crystal, space group, method, Fermi-level DOS projected onto V 3d orbitals (per eV per V atom), Fermi-level DOS projected onto Ni 3d orbitals (per eV per Ni atom), Fermi-level DOS projected onto Ru 4d orbitals (per eV per Ru atom)
VNi4Ru, Cmcm, r2SCAN, 0.45, 0.54, 0.53